Computed values

Calculations on AuScOSe (P222₁) with DFT-r2SCAN yield an average Au Bader charge of -0.08 e, an average Sc Bader charge of 2.02 e, an average O Bader charge of -1.37 e and an average Se Bader charge of -0.57 e.
With DFT-r2SCAN, we obtain for Sc₃Ni₂Al (P4/mmm) a reflectivity at 450 nm of 42 %, a reflectivity at 550 nm of 43 %, a reflectivity at 633 nm of 46 % and a reflectivity at 650 nm of 47 %.
With DFT-r2SCAN, we obtain for InIr₃Te₅ (P2/m) a n(In 5s) per atom summed over filled states of 1.4, a barycentre of the filled part of the In 5s band referenced to the Fermi energy of -5.40 eV, a n(In 5p) per atom summed over filled states of 1.9, a n(Ir 5d) per atom summed over filled states of 8.0, a barycentre of the filled part of the Ir 5d band referenced to the Fermi energy of -3.33 eV and a n(Te 5s) per atom summed over filled states of 1.8.
Calculations on CaCu2F6 (I4/mmm) with DFT-r2SCAN yield a modulus of rigidity (G) of 19.2 GPa, a Young's modulus E of 53.9 GPa, a negative ratio of transverse to axial strain of 0.40, a mass density of 4.24 g/cm³, an inverse volume compressibility of 90.4 GPa and a Ranganathan–Ostoja-Starzewski anisotropy index of 9.8.